DFT results

At the RPBE//r²SCAN+rVV10 level, the reaction HF(g) → F(surface) + 1/2 H2(g) on initially bare Si(111), with adatoms and rest atoms (2×2), after adsorbing 15.6 F per nm² (1.53 nm² cell) (remark: r2SCAN+rVV10 missed its lab check on metals; a rebuilt layer, which a real surface needn't reach) shows a mean reaction energy between zero coverage and this coverage of -1.29 eV.
According to rev-vdW-DF2//r²SCAN+rVV10, the reaction OH(surface) + HF(g) → F(surface) + H2O(g) on α-quartz SiO2(10-10) with 7.6 vicinal silanols per nm², after replacing 5.3 OH per nm² by F (1.31 nm² cell) (remark: not checked against measurements) has a mean reaction energy between zero coverage and this coverage of -0.18 eV and a ΔE_r averaged over the coverage interval starting at 2.3 nm⁻² and ending at this coverage of -0.20 eV.
According to RPBE//r²SCAN+rVV10, the reaction HCl(g) → HCl(surface, split or whole) on tetragonal SrTiO3(001) with TiO2 termination, initially bare, after uptake of 14.9 HCl/nm² (1.21 nm² cell) (remark: not checked against measurements; a rebuilt layer, which a real surface needn't reach) has a mean reaction energy between zero coverage and this coverage of -0.65 eV and a ΔE_r averaged over the coverage interval starting at 9.9 nm⁻² and ending at this coverage of -0.38 eV.
According to rev-vdW-DF2//r²SCAN+rVV10, the reaction O(g) → O(surface) on initially clean Ta(110) after adsorption of 9.8 O atoms per nm² (0.92 nm² cell) (remark: r2SCAN+rVV10 missed its lab check) has a mean reaction energy between zero coverage and this coverage of -7.96 eV.
At the r²SCAN+rVV10 level, the reaction H2O(g) → O(surface) + H2(g) on O/InP(110) with 12.2 O atoms nm⁻² adsorbed on the originally clean surface (1.47 nm² cell) (remark: this method missed its lab check on metals; a rebuilt layer, which a real surface needn't reach) shows a mean reaction energy between zero coverage and this coverage of -0.65 eV.
At the r²SCAN+rVV10 level, the reaction O(surface) + H2S(g) → S(surface) + H2O(g) on originally bare m-WO3(001) slab with 1.8 S atoms/nm² substituted on O sites (1.08 nm² cell) (remark: not checked against measurements) shows a mean reaction energy between zero coverage and this coverage of 0.12 eV and a ΔE_r averaged over the coverage interval starting at 0.9 nm⁻² and ending at this coverage of 0.12 eV.
At the RPBE//r²SCAN+rVV10 level, the reaction OH(surface) + 1/2 Br2(g) → Br(surface) + 1/2 O2(g) + 1/2 H2(g) on hydroxylated α-Al2O3(0001) with 15.3 bridging OH/nm², after substitution of 10.2 OH/nm² by Br (1.37 nm² cell) (remark: not checked against measurements; a rebuilt layer, which a real surface needn't reach) shows a mean reaction energy between zero coverage and this coverage of 2.03 eV.
At the rev-vdW-DF2//r²SCAN+rVV10 level, the reaction NH3(g) → N(surface) + 3/2 H2(g) on initially clean Mo(211) after adsorption of 6.2 N atoms per nm² (0.97 nm² cell) (remark: r2SCAN+rVV10 missed its lab check; r2SCAN+rVV10's magnetism here may be an artefact) shows a mean reaction energy between zero coverage and this coverage of -0.75 eV.
At the r²SCAN+rVV10 level, the reaction 1/2 N2(g) → N(surface) on initially clean W(110) after adsorption of 3.5 N atoms per nm² (0.85 nm² cell) (remark: this method missed its lab check) shows a mean reaction energy between zero coverage and this coverage of -2.27 eV and a ΔE_r averaged over the coverage interval starting at 1.2 nm⁻² and ending at this coverage of -2.33 eV.
At the RPBE//r²SCAN+rVV10 level, the reaction H2S(g) → S(surface) + H2(g) on initially bare Ge(100), with buckled dimers (p(2×2)), after adsorbing 1.6 S per nm² (1.28 nm² cell) (remark: r2SCAN+rVV10 missed its lab check on metals; a rebuilt layer, which a real surface needn't reach) shows a mean reaction energy between zero coverage and this coverage of -0.69 eV.
According to rev-vdW-DF2//r²SCAN+rVV10, the reaction 1/2 S2(g) → S(surface) on initially clean Nb(110) after adsorption of 9.8 S atoms per nm² (0.92 nm² cell) (remark: r2SCAN+rVV10 missed its lab check; a rebuilt layer, which a real surface needn't reach) has a mean reaction energy between zero coverage and this coverage of -3.52 eV and a ΔE_r averaged over the coverage interval starting at 6.5 nm⁻² and ending at this coverage of -2.84 eV.
At the RPBE//r²SCAN+rVV10 level, the reaction H(g) → H(surface) on initially clean Co(0001) after adsorption of 4.8 H atoms per nm² (0.63 nm² cell) (remark: r2SCAN+rVV10 missed its lab check) shows a mean reaction energy between zero coverage and this coverage of -2.66 eV.
According to rev-vdW-DF2//r²SCAN+rVV10, the reaction 1/2 I2(g) → I(surface) on initially clean Ir(100) after adsorption of 13.6 I atoms per nm² (1.18 nm² cell) (remark: r2SCAN+rVV10 missed its lab check; a rebuilt layer, which a real surface needn't reach) has a mean reaction energy between zero coverage and this coverage of -1.09 eV and a ΔE_r averaged over the coverage interval starting at 10.2 nm⁻² and ending at this coverage of -0.31 eV.
According to RPBE//r²SCAN+rVV10, the reaction O(surface) + F2(g) → 2 F(surface) + 1/2 O2(g) on surface obtained from bare rutile SnO2(110) by removing 0.8 O per nm² and incorporating 2 F for every O lost (1.29 nm² cell) (remark: not checked against measurements; sensitive to the slab's thickness) has a mean reaction energy between zero coverage and this coverage of -4.54 eV.
At the rev-vdW-DF2//r²SCAN+rVV10 level, the reaction 1/2 F2(g) → F(surface) on initially clean Ru(10-10) after adsorption of 2.2 F atoms per nm² (0.92 nm² cell) (remark: r2SCAN+rVV10 missed its lab check; not fully relaxed; r2SCAN+rVV10's magnetism here may be an artefact) shows a mean reaction energy between zero coverage and this coverage of -3.36 eV and a ΔE_r averaged over the coverage interval starting at 1.1 nm⁻² and ending at this coverage of -3.36 eV.
At the r²SCAN+rVV10 level, the reaction H(g) → H(surface) on H/NbN(100) with 2.6 H atoms nm⁻² adsorbed on the originally clean surface (0.78 nm² cell) (remark: not checked against measurements) shows a mean reaction energy between zero coverage and this coverage of -2.38 eV.
According to RPBE//r²SCAN+rVV10, the reaction S(g) → S(surface) on S/ZrN(100) with 14.3 S atoms nm⁻² adsorbed on the originally clean surface (0.84 nm² cell) (remark: not checked against measurements; a rebuilt layer, which a real surface needn't reach; its electronic state is in doubt; the slab may be too thin) has a mean reaction energy between zero coverage and this coverage of -3.56 eV.
According to RPBE//r²SCAN+rVV10, the reaction O(surface) + Cl2(g) → 2 Cl(surface) + 1/2 O2(g) on hexagonal La2O3(0001), clean at the outset, after O→Cl exchange of 0.8 O per nm² with 2 Cl per O removed (1.20 nm² cell) (remark: not checked against measurements) has a mean reaction energy between zero coverage and this coverage of -1.21 eV.
According to RPBE//r²SCAN+rVV10, the reaction 1/2 S2(g) → S(surface) on initially clean Al(100) after adsorption of 3.1 S atoms per nm² (1.27 nm² cell) (remark: r2SCAN+rVV10 missed its lab check; a rebuilt layer, which a real surface needn't reach) has a mean reaction energy between zero coverage and this coverage of -2.20 eV and a ΔE_r averaged over the coverage interval starting at 0.8 nm⁻² and ending at this coverage of -2.25 eV.
At the rev-vdW-DF2//r²SCAN+rVV10 level, the reaction F(g) → F(surface) on initially clean Au(111) after adsorption of 13.7 F atoms per nm² (0.87 nm² cell) (remark: r2SCAN+rVV10 missed its lab check; a rebuilt layer, which a real surface needn't reach) shows a mean reaction energy between zero coverage and this coverage of -2.75 eV.
According to (RPA+rSE)@PBEsol//r²SCAN+rVV10, the reaction N(surface) + 3 HF(g) → 3 F(surface) + NH3(g) on AlN(0001) with a 3:4 F:top-layer Al ratio, after substitution of 3.0 N nm⁻² by 3 F apiece (1.00 nm² cell) (remark: not checked against measurements; a rebuilt layer, which a real surface needn't reach; the polar slab has an unscreened field) has a mean reaction energy between zero coverage and this coverage of -4.65 eV.
At the r²SCAN+rVV10 level, the reaction H(surface) + 1/2 Cl2(g) → Cl(surface) + 1/2 H2(g) on diamond(111), with one H on each top C atom, after replacing 1.1 H per nm² by Cl (0.88 nm² cell) (remark: this method missed its lab check on metals) shows a mean reaction energy between zero coverage and this coverage of -0.36 eV.
At the r²SCAN+rVV10 level, the reaction H2O(g) → O(surface) + H2(g) on initially bare Pd(111), after adsorbing 3.8 O per nm² (0.79 nm² cell) (remark: this method missed its lab check; its electronic state is in doubt; r2SCAN+rVV10's magnetism here may be an artefact) shows a mean reaction energy between zero coverage and this coverage of 1.10 eV.
At the r²SCAN+rVV10 level, the reaction O(surface) + H2S(g) → S(surface) + H2O(g) on clean anatase TiO2(001) with 5.5 O/nm² exchanged for S (1.28 nm² cell) (remark: not checked against measurements; the starting surface has a lower form) shows a ΔE_r averaged over the coverage interval starting at 3.1 nm⁻² and ending at this coverage of 0.06 eV.